With HSE06 on r2SCAN geometries, we obtain for an O atom (bonded to 3 Ga; 3.39 Å from the defect) at interstitial H (charge -1; as H on metal; nearest metals Zn at 1.7 Å, In at 1.9 Å, Ga at 2.9 Å, In at 3.1 Å and Ga at 3.5 Å) in InGaZnO₄ quenched into the amorphous state at 270 K ps⁻¹ (remark: such values missed their lab check; a learned potential made the glass; usually not the lowest form at this charge; includes a lasting rearrangement of the glass) a C_Q (e²qQ/h) of ¹⁷O of 5.68 MHz.

With r²SCAN, we obtain for an O atom (bonded to 3 Ga at 1.84 to 1.94 Å) in amorphous Ga2O3 (defect-free, quenched sample 2) (remark: such values missed their lab check; a learned potential made the glass) a C_Q (e²qQ/h) of ¹⁷O of 5.34 MHz and an EFG tensor asymmetry of 0.45.